compound & space group & system & method & remark & result \\
\hline
amorphous In-Zn oxide (In:Zn = 1:3) & - & Zn atom (bonded to 4 O; 3.10 Å from the defect) at interstitial H (charge -1; as H on metal; nearest metals Zn at 1.6 Å, In at 1.9 Å, Zn at 2.4 Å, Zn at 3.1 Å and Zn at 3.4 Å) & DFT-r2SCAN & such values missed their lab check; a learned potential made the glass; usually not the lowest form at this charge; the sign means little, as η is near 1 & electric quadrupole interaction constant C_Q(⁶⁷Zn) -12.4 MHz; asymmetry η$_Q$ of the quadrupole coupling tensor 0.99 \\
cubic yttrium oxide & - & Ca substituting for Y, Y site surrounded by 6 O atoms averaging 2.28 Å away, m$_{tot}$(q = +1) = 2 μB, m$_{tot}$(q = 0) = 1 μB & DD-r2SCAN & the same atoms are lower as another defect; such values missed their lab check & effective harmonic phonon energy of the q = +1 potential energy curve in the +1/0 configuration coordinate diagram 31 meV; Franck–Condon relaxation energy in charge state 0 after a vertical transition from charge state +1 1.40 eV; HR factor, q = 0, starting at the q = +1 geometry 35; effective harmonic phonon energy of the q = 0 potential energy curve in the +1/0 configuration coordinate diagram 36 meV; spectral width of the emission at T = 0 K (e⁻ capture, initial q = +1) 0.57 eV \\
amorphous SiOCN with 11% H (modelled as Si40O40N18C10H14) & - & reaction Si-C + HCl → Si-Cl + H-C of one molecule with one Si-C bond, at one 1.98 Å bond picked for a low transition state, with the attacked Si bonded to 3 O and 1 C, and the leaving C to 2 H and 2 Si at angles of 101°, 102° and 140° to the bond & PBE0-D3(BJ) on r2SCAN+rVV10 geometries & barely checked against measurements; the glass is a bond-switching model; probably about 0.2 eV too low, to judge by coupled cluster on molecules; includes a lasting rearrangement of the glass; a higher saddle may lie on the way & E$_{TS}$ (vs. free gas + empty glass) 0.63 eV \\
a shorted capacitor of polar (Pca21) Hf0.5Zr0.5O2 (001) between W(110) electrodes & - & 8 cation planes thick, ordered alloy, bcc W strained to fit the film, single domain, polarization counted from cubic fluorite, with Si in place of all the outermost cations at its top interface, polarized away from the top interface & LDA on r2SCAN+rVV10 geometries & not checked against measurements; an interface reacted & shift in the top-electrode electron injection barrier, referenced to the stoichiometric interface 0.32 eV \\
N on Si's site with added H near the interface of pseudomorphic Si0.75Ge0.25 on Si(001) & - & d$_{int}$ = 0.3 Å (in Si, from interface #1) & DFT-HSE06 & one site in one model; not checked against measurements & binding energy (positive if bound) relative to interstitial H 6.8 Å into the Si (Fermi level at the VBM of Si0.75Ge0.25) 1.68 eV; binding energy (positive if bound) relative to interstitial H 6.8 Å into the Si (Fermi level at mid-gap of Si0.75Ge0.25) 2.27 eV; binding energy (positive if bound) relative to interstitial H 6.8 Å into the Si (Fermi level at the CBM of Si0.75Ge0.25) 1.64 eV \\
amorphous InGaO_x (In/Ga = 1/2) & - & In atom (bonded to 6 O; 3.40 Å from the defect) at interstitial H (charge -1; as a hydroxyl; nearest metals Ga at 2.4 Å, In at 2.8 Å, Ga at 2.9 Å, Ga at 3.1 Å and Ga at 3.4 Å) & LAK on r2SCAN geometries & such values missed their lab check, which had only other elements; a learned potential made the glass; metals trap two of the electrons, and in HSE06 such forms are almost never as stable as charge +1 & ¹¹⁵In quadrupolar coupling constant C_Q 319 MHz \\
O2 adsorbed on Ge(111), with one H on each top Ge atom & - & coverage 0.80 per nm², intact & r2SCAN+rVV10 & at best metastable, as a reacted form is lower in r2SCAN+rVV10 & shortest non-bonded adsorbate O to surface H distance 2.95 angstrom; largest adsorption-induced change in O-O bond length 0.001 angstrom \\
O dangling bond (backed by one Ge) with added H near the interface of GeO2 on Ge(110) & - & in the amorphous GeO$_2$, 1.6 Å away from interface 1 & HISS & one site in one model; the defect moves or rebonds away from this site; its rebonding leaves an atom further out short of a bond; a lower structure may be missing; not checked against measurements & binding energy of H relative to a free H atom (positive if bound), charge state 0 before and after binding 3.85 eV; binding energy E$_b$ with respect to a free H atom (E$_F$ at the Ge VBM, E$_b$ > 0 if bound) 3.85 eV; binding energy relative to an isolated H atom with the Fermi level at Ge midgap (positive = bound) 3.85 eV \\
ZrAl & Cmcm & Cl at a vacancy of Al near Al on Zr's site & DFT-r2SCAN & not checked against measurements; may depend on the cell's size & formation energy relative to that of off-center Cl on Zr's site -0.88 eV \\
amorphous InGaO_x (In/Ga = 1/5) & - & Ga atom (bonded to 4 O; 3.35 Å from the defect) at an O vacancy holding one H (charge -1; as H on metal; the missing O was bonded to 1 In and 2 Ga; nearest metals Ga at 1.4 Å, Ga at 1.6 Å, In at 2.4 Å, Ga at 2.8 Å and Ga at 3.4 Å) & HSE06 on r2SCAN geometries & such values missed their lab check; a learned potential made the glass; metals trap two of the electrons, and in HSE06 such forms are almost never as stable as charge +1 & nuclear quadrupole coupling constant C_Q of ⁷¹Ga -15.1 MHz \\
monoclinic ZrO2 & P21/c & Al on Zr's site next to Sc on Zr's site, charge -1, spin 1/2, about C1 symmetry, nucleus: O with 1 Al at 1.86 Å and 2 Zr at 2.04 to 2.16 Å, 2.66 Å from the atom with the most spin & r2SCAN on HSE06 geometries & this charge is never the stable one & nuclear quadrupole coupling constant of ¹⁷O -0.78 MHz; Voronoi spin population of the atom 0.046 electrons \\
the reaction Ni(acac)2(g) + 21/5 chd(g) → Ni(s) + 21/5 C6H6(g) + 3 C2H4(g) + 4 CO(g) + 26/5 H2(g) & - & acac: acetylacetonate, chd: 1,3-cyclohexadiene & CCSD(T) with measured sublimation enthalpies & - & Δ$_r$H(298 K) 3.75 eV \\
hydroxylated (0001) slab of hexagonal La$_2$O$_3$ bearing 10.0 OH per square nanometer of surface & - & reaction O-AlEt2* + H2O → O-AlEt(OH)* + C2H6 (co-reactant's ligand exchange; following O-H* + AlEt3 → O-AlEt2* + C2H6; the grafted Al is bonded to one O and one OH of the surface), surface supercell of 1.20 nm² & ωB97M-V//r2SCAN+rVV10 & not checked against measurements & E$_{ads}$ before reaction (negative = bound) -0.73 eV; overall reaction energy, from separated reactants to separated products -1.25 eV; ΔE$_{rxn}$ from the separated reactants to the separated products, at the most favourable site found -1.95 eV; energy of reaction from isolated reactants to adsorbed products, before any product desorbs -1.65 eV; energy needed to release the adsorbed product into the gas phase 0.40 eV \\
gas-phase silyl group transfer between Nb(CH$_3$)$_3$Cl$_2$ and Si$_2$H$_6$ producing Nb(SiH$_3$)(CH$_3$)$_2$Cl$_2$ and SiH$_3$CH$_3$ & - & - & transition-state theory with Eckart tunneling on r2SCAN-D4//ωB97X-D3(BJ) & not checked against measurements & log10 of the bimolecular rate constant in cm³/(molecule·s) at 100 °C (high-pressure limit) -35.2; log10 of the bimolecular rate constant in cm³/(molecule·s) at 200 °C (high-pressure limit) -31.2; log10 of the bimolecular rate constant in cm³/(molecule·s) at 300 °C (high-pressure limit) -28.6; log10 of the bimolecular rate constant in cm³/(molecule·s) at 400 °C (high-pressure limit) -26.7 \\
β-ZrF4(100) with one added ZrF4 unit & - & reaction Zr(PEt3)2* + 4 F* → ZrF4(PEt3)2(g) at the added Zr atom (originally bonded to 6 F), 1.54 nm² cell & RPBE//r2SCAN+rVV10 & not checked against measurements; a state may be metastable; crowded by its periodic images & energy to desorb the etch product -0.17 eV \\
α-cristobalite SiO2(101) with 4.9 single silanols per nm² & - & O atom (in F4HO2W; bonded to H and O; donating an H bond to O) of the adsorbed product of the step O-WF5* + H2O2 → O-WF4(OOH)* + HF (earlier: WF6 binds at O-H and loses F as HF), coverage 0.61 per nm² & r2SCAN on r2SCAN+rVV10 geometries & the product may have lower forms; less sure, as electrons probably drifted into a level that the hole pulls down & final-state partial charge on O from Bader analysis, including the charge of the core hole -0.34 e; number of electrons gained by the adsorbate on core-hole formation from Bader analysis, which overestimates the charge transfer 0.21 \\